- interstitial H at the Σ5 (310)[001] symmetric tilt grain boundary in θ-CuAl2, 1.1 solute atoms/nm²: RPBE (remark: not checked against measurements; may include another fault beside the boundary; the solute's site lies off the boundary plane) segregation energy from the same sort of site in bulk CuAl2 (negative if bound) at the most stable site 0.04 eV